Simulation summary

Q: What does r2SCAN meta-GGA give for Ba3Ga4 (Immm)?
A: The energy of formation is -0.50 eV per atom.

Task: estimate the r2SCAN meta-GGA result for hexagonal LaCo3CuC (P6/mmm).
Answer: energy of formation -0.03 eV per atom

Q: What does r2SCAN meta-GGA give for monoclinic Gd2PtGe2 (C2/m)?
A: The energy of formation is -1.07 eV per atom.

Q: What does revTPSS give for cubic YPtSb (F-43m)?
A: The energy of formation is -1.13 eV per atom.

Task: estimate the r²SCAN+rVV10 result for tetragonal RbCaAs (P4/nmm).
Answer: energy of formation -1.04 eV per atom

Task: estimate the r2SCAN meta-GGA result for monoclinic Rb2W2O7 (C2/c).
Answer: energy of formation -2.32 eV per atom

Task: estimate the r²SCAN+rVV10 result for monoclinic CdSnSbP (Cc).
Answer: energy of formation -0.09 eV per atom